Crystal & Case & Theory & Remark & Result \\
\hline
a-MoO3 surface (4.1 OH nm⁻²) representing the native oxide of molybdenum & tricarbonyl(trimethylenemethane)ruthenium adsorbed on a full inhibitor layer of 3-hexyne (bound by hexyne + H* → C6H11*; 2.7 per nm²), supercell area of 1.46 nm² & r2SCAN+rVV10 & one patch of a glass that a learned potential made & d_min(H_molecule–O_surface) 2.33 Å; Ru height of the precursor above the pristine layer's top heavy atom 1.1 Å; sum of the Bader net atomic charges over the adsorbed molecule -0.01 e \\
amorphous SiO2 with 4.1 OH per nm² & N atom (in C6H20AlN3; bonded to 2 C and Al) of reacted Al(NMe2)3 (turned into C6H20AlN3 (with H2 from the slab, on O)), coverage 0.69 per nm² & r2SCAN+rVV10 & one small patch, and a learned potential made the glass; the surface is metastable, as it has a lower form; other products may be lower & d_min(N–C) 1.44 Å; longest N–C bond length 1.45 Å; bond length d(N-Al) 1.78 Å; z coordinate relative to the highest non-hydrogen atom of the slab without adsorbate 1.8 Å \\
low-density amorphous InGaZnO4 (5.53 g/cm³) & In atom (neighbours O at 2.04, 2.06, 2.13, 2.20 and 2.23 Å; nearest metal Ga at 2.86 Å; 3.81 Å from the defect) at an O vacancy (charge +1; the missing O was bonded to 2 In and 2 Ga; nearest metals Ga at 1.9 Å, In at 2.1 Å, Ga at 2.5 Å, In at 2.6 Å and Ga at 3.4 Å) & r2SCAN & a learned potential made the glass; this form is never the stable one in HSE06 & s-orbital spin population in the atom's PAW sphere 0.002 electrons; p component of the local spin magnetization in the PAW sphere 0.000 electrons; d-orbital spin population in the atom's PAW sphere 0.000 electrons \\
reaction Mo(CH2CHCH2)Cp(CO)2* + O* → Mo(CH2CHCH2)Cp(CO)* + CO2* on Mo(321) & - & RPBE//rev-vdW-DF2 & this method puts whole depositions too far uphill & ΔE of reaction with adsorbates at infinite separation 0.21 eV \\
HI on clean CoSi2(111) with a Si-Co-Si trilayer termination & coverage 0.91 per nm², reacted: split into I (on Co and Si) and H (on Co), 1 I-H bond opened & rev-vdW-DF2 & not checked against measurements; other products may be lower & reactive adsorption energy relative to the gas-phase molecule (negative = exothermic) -1.91 eV \\
bare Cu(111) slab & reaction SiMe3(OMe) → C4H11OSi* + H* (by C-H scission; SiMe3(OMe) = methoxytrimethylsilane), supercell area of 0.88 nm² & optB88-vdW//r2SCAN+rVV10 & not checked against measurements & ΔEr for forming the adsorbed products from the non-interacting reactants 0.11 eV \\
shorted metal-ferroelectric-metal structure of Pca2_1 Hf0.5Zr0.5O2(111) with Ru(0001) as top and bottom electrodes & 6 cation planes thick, ordered alloy, hcp Ru strained to fit the film, abrupt single-domain model, polarization counted from cubic fluorite, with 1/2 N added for each outermost cation at its top interface, at the top electrode & TASK on r2SCAN+rVV10 geometries & the same calculation in r2SCAN+rVV10 missed its lab check; includes any change in the interface's bonding & n-type Schottky barrier for P away from the electrode relative to P toward it -0.04 eV \\
amorphous In-Ga-Zn-O (In:Ga:Zn = 3:1:1) & O atom (neighbours Zn at 1.91 Å (which has 4 O), In at 2.10 Å (6 O), In at 2.14 Å (5 O); 2.8 Å from the defect) at interstitial H (charge -1; as H on metal; nearest metals Zn at 1.7 Å, In at 1.9 Å, Zn at 2.3 Å, In at 2.7 Å and In at 3.3 Å) & HSE06 ΔSCF on r2SCAN geometries & not checked against measurements; a learned potential made the glass; usually not the lowest form at this charge; includes a lasting rearrangement of the glass; without the cell's charged background, about 0.2 eV higher per unit of positive charge & ΔBE(O 1s) relative to the O mean in the defect-free film -0.85 eV \\
Si(110) with a monolayer of H (one on each outermost Si atom) & etch step (*Si)(*SiH)2SiH + NH3(g) → (*SiH)2SiH(NH2) + *SiH (NH3 breaking the Si-Si back bond), in-plane cell area of 1.25 nm² & r2SCAN+rVV10 & its k-points omit Γ, so the gap may be too wide & calculated Eg of the thin slab before reaction, surface states included 2.07 eV; calculated thin-slab band gap including surface states with the products adsorbed 2.12 eV \\
the aqueous cleavage of the Ge-H bond of GeH(SiH3)2-H (a cluster model of SiGe) by HF & 3 further explicit waters, etchant at 1 mol/L, direct path with no adduct & LC-ωPBE-D3(BJ)/SMD//B3LYP-D4 & this method missed its lab check & Gibbs free energy of the reactant complex relative to the separated reactants at 25 °C 29.0 kJ/mol; ΔG(separated reactants → TS) at 25 °C for Ge–H rupture accompanied by Ge–F formation and 4 H transfers 150.5 kJ/mol; G_rel of the product complex (25 °C, reference: infinitely separated reactants) 24.5 kJ/mol \\
the gas-phase dissociative electron attachment e⁻ + SbF2 → SbF⁻ + F & - & B2GP-PLYP-D3(BJ)//ωB97X-D3(BJ) & not checked against measurements & thermodynamic energy threshold E_thr at 0 K 3.25 eV \\
neutral Sn atom interacting with a neutral Ir atom in vacuum & lowest-energy state found, μ > 0 for Ir(δ+) polarity & scalar-relativistic r2SCAN & - & μ at 0.9 Å separation -0.92 D; μ at 1 Å separation -0.26 D; μ at 1.1 Å separation -0.15 D; μ at 1.2 Å separation -0.13 D; μ at 1.3 Å separation -0.21 D; μ at 1.4 Å separation -1.37 D \\
NiAs-type IrSn & monocrystalline with (10-10) top facet, current flow along [-12-10], zero surface specularity & r2SCAN + a Boltzmann size-effect model & not checked against measurements; its bulk resistivity comes from a calculation that missed its lab check & electrical resistivity at T = 295 K for a square cross-section interconnect line with 5 nm width 29.5 μΩ-cm; electrical resistivity at T = 295 K for a square cross-section interconnect line with 10 nm width 18.5 μΩ-cm; electrical resistivity at T = 295 K for a square cross-section interconnect line with 20 nm width 13.0 μΩ-cm \\
4H-SiC & Al–vacancy complex (Al_Si–V_C), 4H polytype, charge -2, spin 1/2, on the hexagonal site of Si and the quasi-cubic site of C, about Cs symmetry, nucleus: Si with 3 C at 1.90 to 1.94 Å, with the most spin, mean of 2 alike & DD-PBE0 on HSE06 geometries & the isotropic part lacks core polarization & isotropic hyperfine interaction with the ²⁹Si nucleus -330 MHz; anisotropic ²⁹Si hyperfine constant b (A∥ = a + 2b) -29.5 MHz \\
amorphous ternary oxide containing gallium and zinc in a mole ratio of 1 to 5 & Zn atom (bonded to 4 O at 1.94 to 2.07 Å), defect-free, melt-quenched sample 1 & r2SCAN & such values missed their lab check; a learned potential made the glass & ⁶⁷Zn NMR quadrupolar coupling parameter C_Q -16.5 MHz; electric-field-gradient (EFG) asymmetry η 0.76 \\
zincite (ZnO) & Zn-site vacancy (V_Zn), total magnetic moment 2 μB for q = 0 and 1 μB for q = -1 & HISS + one-dimensional multiphonon theory with HSE06 coupling & from an extrapolated curve; near or past the s-wave limit, so it only shows fast capture; such values missed their lab check badly, and real capture can be far faster & direct multiphonon hole capture cross-section at 300 K, charge state -1 2.1e-13 cm² \\
the aqueous conversion of [Ni(HO2)(H2O)5]⁺ (octahedral, triplet, ligand bound by 1 O, protonated at O) to [Ni(HO2)(H2O)4]⁺ (square pyramidal, triplet, ligand bound by 1 O, protonated at O) & balanced by liquid water; ligand, in any protonation state: peroxide & LC-ωPBE-D3(BJ)/SMD//B3LYP-D4 with no outer waters & not checked against measurements & ΔG°(25 °C) 13.0 kJ/mol \\
3-atom tin nucleus on clean θ-TaN(0001) (Ta-terminated) & lowest-energy 3D or upright configuration & PBEsol & the program warned about an electronic state & shortest Sn-Sn distance in the cluster 2.62 Å; min. distance to a surface tantalum atom 2.78 Å; net Bader charge of the cluster -0.31 e; Hirshfeld-partitioned net spin moment on the supported cluster 0.9 μ_B; cluster/support interaction energy with the isolated cluster kept at its adsorbed geometry (positive for attraction) 3.38 eV \\
gas-phase reaction ZnMe(NHMe) → ZnHMe + HN=CH2 & - & transition-state theory on ωB97M(2)//PBE0-D3(BJ) & not checked against measurements & log10(k∞/s⁻¹) at 200 °C -7.8; log10(k∞/s⁻¹) at 300 °C -4.2; log10(k∞/s⁻¹) at 400 °C -1.7 \\
loss of one I atom from adsorbed SiI2CH2CHCH2 to the Ni/Si-terminated NiSi(111) surface, leaving SiICH2CHCH2* and I* & - & RPBE//rev-vdW-DF2 & not checked against measurements; the surface itself rearranges & ΔE of reaction with adsorbates at infinite separation -0.63 eV \\
bond scission in a free Mo(NH2)3 molecule to form Mo(NH2)2 and NH2 & - & B2GP-PLYP-D3(BJ)//ωB97X-D3(BJ) & not checked against measurements & bond dissociation energy D_0 3.61 eV \\
near-interface Si dangling bond with three O neighbours in SiO2/Si(110) (model 2) & distance from interface 1 into the amorphous SiO2: 3.5 Å & HSE06 & one site in one model; one charge is only metastable; this method missed its lab check & ε(0/-1) − E_VBM, Si 1.98 eV; separation of the Si conduction-band bottom from the 0/-1 charge-state transition level, E_CBM − ε -0.85 eV; (0/-1) charge transition level above the VBM of amorphous SiO2 5.64 eV; E_CBM(a-SiO2) − ε(0/-1) 1.83 eV \\
wurtzite AlN alloyed with Y at 16.7% of the cation sites & (0001) film, in-plane biaxial strain +2%, a single quasi-random Al40Y8N48 configuration & LDA & not checked against measurements & ε11^S (static, ⊥ c) 9.79; static relative permittivity εr along c at constant strain 12.56 \\
gas-phase reaction MoOF4 + Si(OCH3)(OSiH3)3 → MoO(OSi(OSiH3)3)F3 + CH3F & second reactant: a molecular model of a methoxy group; surface modeled: silica & transition-state theory with Eckart tunneling on ωB97M-V//ωB97X-D3(BJ) & not checked against measurements & decadic logarithm of the fraction of reactive collisions in the infinite-pressure limit at 100 °C -32.8; decadic logarithm of the fraction of reactive collisions in the infinite-pressure limit at 200 °C -27.2; decadic logarithm of the fraction of reactive collisions in the infinite-pressure limit at 300 °C -23.5; decadic logarithm of the fraction of reactive collisions in the infinite-pressure limit at 400 °C -20.9 \\
TiSi(210) surface reaction CHNH2* → CHNH* + H* (Si-terminated slab, cell edges b < c < a) & - & harmonic transition-state theory on rev-vdW-DF2 & this method missed its lab check on barriers & log10 kf(200 °C) in s⁻¹ 1.8; log10 kf(300 °C) in s⁻¹ 3.8; log10 kf(400 °C) in s⁻¹ 5.3; log10 kb (s⁻¹ per site, unit coverages) at 300 °C 5.2 \\
wurtzite Ga0.75Sc0.25N with B on 12.5% of the cation sites & stress-free, one quasi-random Ga30Sc12B6N48 cell, uniform polarization reversal through the layered hexagonal structure & HSE06 on r2SCAN+rVV10 geometries & not checked against measurements & switching barrier Eb 260.1 meV per formula unit \\
6-cation-layer brookite TiO2(001) slab in vacuum & top and bottom surfaces each with 5 H2O added per 50 Å², Miller indices of the 9.2 × 5.4 × 5.1 Å cell & r2SCAN+rVV10 & not checked against measurements; some molecules are loosely bound and turn easily; sensitive to the arrangement of H & average bond length in cation layer 1 from the surface with the higher vacuum level 1.931 Å; average bond length in cation layer 2 from the surface with the higher vacuum level 1.943 Å; average bond length in cation layer 3 from the surface with the higher vacuum level 1.942 Å; average bond length in cation layer 4 from the surface with the higher vacuum level 1.942 Å; average bond length in cation layer 5 from the surface with the higher vacuum level 1.944 Å; average bond length in cation layer 6 from the surface with the higher vacuum level 1.932 Å \\
Ir(CH2CHCH2)2(a) → Ir(CH2CHCH2)(CH2CHCH)(a) + H(a) on the Ir(211) facet & - & rev-vdW-DF2 & this method missed its lab check & reaction barrier measured from the adsorbed reactant 0.41 eV \\
neutral O atom interacting with a neutral V atom in vacuum & zero of energy at infinitely separated atoms, lowest electronic state obtained & scalar-relativistic MP2 & not checked against measurements & potential energy of interaction with the atoms 0.4 Å apart 800.2 eV; potential energy of interaction with the atoms 0.45 Å apart 585.2 eV; potential energy of interaction with the atoms 0.5 Å apart 425.5 eV; potential energy of interaction with the atoms 0.6 Å apart 222.7 eV; potential energy of interaction with the atoms 0.7 Å apart 116.8 eV; potential energy of interaction with the atoms 0.8 Å apart 62.27 eV \\
loss of one Br atom from adsorbed SiBr2I2 to the surface, forming SiBrI2* and Br*, on Si-terminated WSi2(112) in the tetragonal phase & - & optB88-vdW//rev-vdW-DF2 & the same calculation in rev-vdW-DF2 missed its lab check & TS energy vs. gas-phase reactant -1.21 eV \\
(Zn, Hf)-codoped w-GaN with Zn on 16.7% and Hf on 16.7% of cation sites & (0001) film, εxx = εyy = +2%, single SQS cell (Ga32Zn8Hf8N48), single ferroelectric domain & LDA & the same calculation in r2SCAN+rVV10 missed its lab check & clamped-film piezoelectric coefficient d33,f along the film normal 10.35 pm/V \\
the gas-phase ion-pair formation e⁻ + SnF4(NCMe) → SnF3(NCMe)⁺ + F⁻ + e⁻ & NCMe: acetonitrile & PBE0-D3(BJ)//ωB97X-D3(BJ) & not checked against measurements & thermodynamic energy threshold E_thr at 0 K 8.75 eV \\